Calculated properties

Crystal & Symmetry & Case & Theory & Maximum directional lattice thermal conductivity at 200 K from the Boltzmann transport equation with r2SCAN [W/m-K] & Mean κ_lat at 200 K with no phonon–isotope scattering (r2SCAN phonon BTE) [W/m-K] & Γ_4ph/Γ_total of heat-carrying phonons at 200 K (r2SCAN, BTE) [%] & Phonon mean free path at 50% cumulative lattice thermal conductivity at 200 K (BTE, r2SCAN) [nm] & κ_lat along the a axis at 200 K from the phonon Boltzmann equation in r2SCAN [W/m-K] & BTE-calculated b-direction phonon thermal conductivity κph at 200 K in r2SCAN [W/m-K] \\
\hline
Cs2K4Pd3C6 & C2221 & temperature: 200 & DFT (r2SCAN) & 3.73 & 2.64 & 16.5 & 9.8 & 3.73 & 3.60 \\